* monoclinic ordered Ga₀.₁₂₅Al₀.₈₇₅N [Cm, No. 8], B at an interstitial site (Bᵢ), ordered phase of the alloy: r2SCAN with HSE06 band edges (remark: a lower state may be missing; an unsure finite-size correction; such peaks were too low in GaN) PL peak position for radiative electron capture by the +3 charge state 1.84 eV
* clean TiN(100), MoCl5 adsorbed on a full inhibitor layer of HCOOH (bound by HCOOH → CHO2* + ½ H2; 5.6 per nm²), less one molecule per cell,, supercell area 1.78 nm², p_gas = 10 Pa: transition-state theory on r2SCAN+rVV10 (remark: not checked against measurements; with estimated vibrations) log10 of the equilibrium fractional coverage of the molecular (non-dissociated) precursor state at 400 °C, ignoring its reactions 0.0
* Si-terminated bare CoSi₂(111) surface (outermost trilayer Si-Co-Si), surface Si atom (bonded to 3 Co and 3 Si, and to C of the adsorbate; level with the adsorbate-free surface's top heavy atom) beside reacted AlMe2(OiPr) (split into C4H10AlO (on Co and Si) and CH3 (on Si)), adsorbed at a surface density of 0.91 × 10¹⁴ per cm²: PBEsol ΔSCF on r2SCAN+rVV10 geometries (remark: its lab check passed, but had no case like this; other products may be lower) EB(Si 2p3/2) (EF = 0, calibrated to one experimental line) 99.21 eV, Si 2p3/2 relative binding energy (substrate line set to zero) -0.36 eV
* gaseous MoS2, name: molybdenum disulfide: ωB97X-D3(BJ) ZPE 0.084 eV
* Al–F scission on Al/Ni-terminated NiAl(110) (*Al(N(CH₃)₂)F → *Al(N(CH₃)₂) + *F): optB88-vdW//rev-vdW-DF2 (remark: the same calculation in rev-vdW-DF2 missed its lab check; the top lies below the separated reactants or products) energy barrier for the surface reaction from the adsorbed initial state 1.05 eV
* fluorinated silicate glass (SiOF) containing 7 at.% F (Si₃₆F₈O₆₈ cell), one HF molecule, site of lowest insertion energy in one supercell, nearest atom of the unperturbed glass 2.65 Å from its center, tightest contact H–O 1.71 Å, thermal motion neglected: r2SCAN+rVV10 (remark: the glass is a bond-switching model) highest harmonic frequency of the guest (host atoms fixed) 3610 cm^-1, ω_harm of the guest (2nd highest mode, fixed host) 740 cm^-1, harmonic vibrational frequency of the guest's 3rd highest mode with the glass atoms frozen 600 cm^-1, 4th highest harmonic normal-mode frequency of the gas species with the glass network fixed 170 cm^-1, 5th highest harmonic normal-mode frequency of the gas species with the glass network fixed 90 cm^-1, 6th highest harmonic normal-mode frequency of the gas species with the glass network fixed 80 cm^-1
* clean (110) facet of Mo, reaction triazole → C2H3N3* (with its ring open; triazole = 1,2,4-triazole), 1.12 nm² periodic slab model: rev-vdW-DF2//r2SCAN+rVV10 (remark: not checked against measurements) energy of the adsorbed products relative to the separated reactants, with surface annealing -4.10 eV
* an O vacancy near the interface of HfO2/SiO2 on Si(001), 1.6 Å into the amorphous HfO2 from interface 2, the first interface of SiO2 with HfO2, at a site bonded to 3 Hf: HISS (remark: one site in one model; shallow levels aren't counted; the defect moves or rebonds away from this site; a lower structure may be missing) charge state stable for all Fermi levels in the Si band gap 2 e
* 4H-silicon carbide [P6₃mc, No. 186], complex of substitutional N on the C site and substitutional N on the C site (N_C–N_C), 4H polytype, charge 0, Cs symmetry, local vibrational mode: the 2nd highest of 2, in a phonon gap: DFT (r2SCAN) fraction of the mode's kinetic energy on the defect N atom that is farther from its nearest Si 0.58, kinetic energy fraction of the mode localized on a Si neighbor at 1.86 Å from the defect N 0.11, kinetic energy fraction of the mode localized on a Si neighbor at 1.84 Å from the defect N 0.03, angle between the c axis and the displacement of the defect N atom farther from its nearest Si 32 deg
* polar orthorhombic Hf₀.₅Zr₀.₅O₂ (space group 29) with cation-site Ga at 6.25% and compensating O vacancies on 1.56% of the O sublattice, film orientation (111), biaxial strain -1%, one Hf₁₅Zr₁₅Ga₂O₆₃ SQS, switching path: uniform, polar ↔ spacer layer swap: DFT (LDA) (remark: not checked against measurements) ferroelectric switching barrier 33.9 meV per formula unit, energy of the switched state referenced to the as-built state, dopants staying on the same sites 20.5 meV per formula unit, spontaneous polarization Ps (half the switched charge along c) 47.0 μC/cm²
* gas-phase oxidative addition Rh(C2H4)Cp + CH4 → RhH(C2H4)(CH3)Cp: ωB97M-V//ωB97X-D3(BJ) (remark: this method missed its lab check on activation energies) H(TS) − H(separated reactants) at 298 K on the singlet (S = 0) surface 0.5 kJ mol⁻¹
* amorphous InGaZnO4, Zn atom (bonded to 4 O; 3.83 Å from the defect) at an O vacancy (charge +2; the missing O was bonded to 1 In, 1 Ga and 2 Zn; nearest metals Zn at 1.9 Å, Ga at 2.1 Å, Zn at 2.5 Å, In at 3.0 Å and Ga at 3.1 Å): DFT (r2SCAN) (remark: such values missed their lab check; a learned potential made the glass) C_Q (e²qQ/h) of ⁶⁷Zn 21.1 MHz, quadrupolar asymmetry parameter ηQ 0.17
* cubic scandium trialuminide [Pm-3m, No. 221], CTB on (111), in-plane biaxial strain of −2% (negative = compressive): DFT (r2SCAN) (remark: rough) expansion normal to the fault plane -0.04 angstrom
* β-Si₃N₄(0001) surface with 6.0 NH₂/nm² and 6.0 NH/nm², reaction N-HfCl3* + NH3 → N-HfCl2(NH2)* + HCl (co-reactant's ligand exchange; following N-H* + HfCl4 → N-HfCl3* + HCl; the grafted Hf is bonded to one N and three NH2 of the surface), 1.50 nm² simulation cell: transition-state theory on HSE06-D3(BJ)//r2SCAN+rVV10 (remark: r2SCAN+rVV10 missed its lab check on barriers; the products lie above the transition state) base-10 logarithm of the per-site rate (s⁻¹, per free site) of barrier crossing from the gas at 1 Torr and 100 °C -11.5, base-10 logarithm of the per-site rate (s⁻¹, per free site) of barrier crossing from the gas at 1 Torr and 200 °C -8.6, base-10 logarithm of the per-site rate (s⁻¹, per free site) of barrier crossing from the gas at 1 Torr and 300 °C -6.8, base-10 logarithm of the per-site rate (s⁻¹, per free site) of barrier crossing from the gas at 1 Torr and 400 °C -5.4, log10[k(100 °C)/s⁻¹], starting from the adsorbed state -8.6, log10[k(200 °C)/s⁻¹], starting from the adsorbed state -4.3
* gaseous AlMe(AsH3), name: (arsine)(methyl)aluminium: ωB97M-V//ωB97X-D3(BJ) (remark: not checked against measurements; more diffuse functions might bind the anion more; the ion is at best metastable) EA_adiab -0.08 eV, VDE of the anion 0.18 eV
* CH₃CC* → CH₂CC* + H* on the Mo/N-terminated β-Mo₂N(001) surface: RPBE//rev-vdW-DF2 energy barrier for the surface reaction from the adsorbed initial state 0.59 eV
* NO on the hydroxylated (0001) face of alpha-phase Al₂O₃ bearing 15.3 bridging OH nm⁻², non-dissociative adsorption, θ = 0.73 nm⁻²: HSE06-D3//r2SCAN+rVV10 (remark: not checked against measurements) E_ads (negative for stable adsorption) -0.21 eV
* amorphous SiO₂ film surface with an areal OH density of 4.1/nm², 1,2,4-triazole adsorbed, 1.45 nm² periodic slab model: transition-state theory on optB88-vdW//r2SCAN+rVV10 (remark: not checked against measurements; one patch of a glass that a learned potential made; the slab has a lower form) molecular desorption activation energy from the local Arrhenius slope at 250 °C 1.24 eV, log10(k_des/s⁻¹) for molecular desorption at 150 °C 2.6, log10(k_des/s⁻¹) for molecular desorption at 250 °C 5.4, log10(k_des/s⁻¹) for molecular desorption at 350 °C 7.3, log10(k_des/s⁻¹) for molecular desorption at 450 °C 8.7
* silicon-I, complex of substitutional N and substitutional Au (N_Si–Au_Si), charge 0, spin 1, about C3v symmetry, nucleus: Si with 4 Si at 2.36 Å, 5.9 Å from the atom with the most spin, mean of 3 alike: hybrid DFT (HSE06) (remark: the ground state is unsure; the isotropic part lacks core polarization) smallest-magnitude principal value of the ²⁹Si hyperfine tensor -4.77 MHz, intermediate-magnitude principal value of the ²⁹Si hyperfine tensor -4.90 MHz, largest-magnitude principal component of A(²⁹Si) -8.84 MHz
* (012) twin boundary in the monoclinic phase of ZrO₂: hybrid DFT (HSE06) (remark: from thin grains and few k-points, so it can be tenths of an eV off; the two grains' band edges are offset, which narrows the gap; a lower structure may exist; may depend on the cell's size) calculated gap energy Eg 4.97 eV, topmost occupied level with respect to the bulk VBM -0.13 eV, lowest unoccupied level relative to the bulk CBM -0.01 eV
* adsorbed NH₂NH on Ir(111) with preadsorbed F at 7.8 atoms/nm², periodic surface cell of 1.03 square nanometres: optB88-vdW//rev-vdW-DF2 (remark: the same calculation in rev-vdW-DF2 missed its lab check on clean surfaces) formation energy referenced to gas-phase NH₃ and H₂ -0.83 eV, adsorption energy relative to that on the clean surface (positive = destabilized) -1.24 eV
* [Ti(OH)₄(H₂O)₂](aq) + C₃H₄O₄ ⇌ [TiO(C₃H₂O₄)(H₂O)₃](aq) + 2 H₂O, ligand, in any protonation state: malonate: PBE0-D3(BJ)/SMD//B3LYP-D4 with 12 explicit outer waters (remark: not checked against measurements, and ωB97M-V/SMD's mean absolute error on binding constants is 1.8 log units) log K value for the reaction at 25 °C 11.6
* bare Rh(111), reaction WCl5 → WCl4* + Cl* (dissociative adsorption), 0.99 nm² cell: RPBE//r2SCAN+rVV10 (remark: not checked against measurements; its electronic state is in doubt; r2SCAN+rVV10's magnetism here may be an artefact) adsorption energy prior to reaction, negative for binding -1.63 eV, reaction energy ΔE, separated reactants → product -1.89 eV, best-site reaction energy, separated reactants to product (best of the sites found) -2.07 eV
* bare Cu2O(111), ordered monolayer of the amine C8H19N (R-NH2 → RNH2*, R = octyl), 3.23 molecules per nm², 1 per cell: BEEF-vdW on rev-vdW-DF2 geometries (remark: this kind of calculation missed its lab check; such changes were mostly too negative; a non-stoichiometric surface may be more stable; includes a rearrangement of the surface) surface-dipole contribution to the work function change on coating (vacuum-level step, no band bending) -2.43 eV
* gas-phase dissociation Si(nPr)Cl2 → Si(nPr)Cl + Cl: B2GP-PLYP-D3(BJ)//ωB97X-D3(BJ) (remark: not checked against measurements) BDE(0 K) 3.41 eV
* CO₂/NiSi(010) (Ni/Si-terminated, axis convention b < a < c): r2SCAN+rVV10//rev-vdW-DF2 (remark: the same calculation in rev-vdW-DF2 missed its lab check) adsorption energy (negative values indicate binding) -1.31 eV, reaction energy to form it from the gases H₂O, CH₄ and H₂ 1.01 eV
* amorphous Ta₂O₅ film surface with an areal OH density of 4.7/nm², reaction [C4H9O3P]H* + Hf(NMe2)4 → [C4H9O3P]Hf(NMe2)3* + HNMe2 (Hf(NMe2)4 = tetrakis(dimethylamido)hafnium) at a full inhibitor layer of butylphosphonic acid (bound by BuPO3H2 + OH* → PC4H10O3* + H2O; 4.7 per nm²), supercell area 1.27 nm², p_gas = 10 Pa: transition-state theory on optB88-vdW//r2SCAN+rVV10 (remark: not checked against measurements; an unconfirmed saddle; one patch of a glass that a learned potential made; the slab has a lower form; with estimated vibrations) activation energy for reaction out of the adsorbed state from the Arrhenius equation at 250 °C 0.98 eV, log10 of the first-order rate constant for reaction of the adsorbed species, in s⁻¹, at 250 °C 1.4, log10 of the reactive sticking probability at 250 °C -10.5
* C₂H₂ adsorbed on the Co/Si-terminated CoSi(100) surface: rev-vdW-DF2 (remark: this method missed its lab check on binding energies) Gibbs adsorption energy within the harmonic approximation at 200 °C and 10 Pa -0.78 eV, Gibbs adsorption energy within the harmonic approximation at 300 °C and 10 Pa -0.51 eV, Gibbs adsorption energy within the harmonic approximation at 400 °C and 10 Pa -0.25 eV
* Si–C scission (cluster: Si(OSiH₃)₂(OH)-CH₃, model for: low-k SiCOH, etchant: aq. F⁻), 3 extra explicit H2O, [etchant] = 1 M, associative pathway: ωB97M-V/C-PCM//B3LYP-D4 (remark: this method missed its lab check; the change with temperature is unreliable) lg(k/s⁻¹) per bond from Eyring theory at 80 °C and c(etchant) = 1 mol/L -13.1
* wurtzite gallium nitride, complex of H at an interstitial site and F at an interstitial site (Hᵢ–Fᵢ), charge 0, Cs symmetry, local vibrational mode: the 3rd highest of 8, a bend or wag of H across its bond to N: DFT (r2SCAN) (remark: may lie within the host's longitudinal optical band) harmonic ¹⁴N → ¹⁵N isotope shift for an N atom 1.01 Å from the defect H atom -4.8 cm^-1
* bare (001) surface of the monoclinic polymorph of HfO₂, ordered monolayer of the thiol C12H23F3S (R-SH → RS* + H*, R = 12,12,12-trifluorododecyl, H* on a surface anion): rev-vdW-DF2 (remark: this kind of calculation missed its lab check; at one density or more, includes a rearrangement of the surface) grafting density σ with the lower energy per molecule (tested at 2.53 and 3.79) 2.53 molecules/nm²
* Mo(110) (bare) vs. AlN(0001) (top Al atoms: 75% NH₂, 25% NH₃), initial uptake of Mo(C6H6)2 with no inhibitor, at 10 Pa precursor: transition-state theory on rev-vdW-DF2//r2SCAN+rVV10 (no better than guessing on published processes) (remark: this method missed its lab check on sticking probabilities; first steps on ideal surfaces, not a film's selectivity; this approach missed its lab check on selectivity; uptake on AlN is rough; uptake on Mo(110) may be too high) log10(R_Mo(110)/R_AlN) for uptake at 150 °C 23.7, log10(R_Mo(110)/R_AlN) for uptake at 250 °C 20.0, log10(R_Mo(110)/R_AlN) for uptake at 350 °C 17.5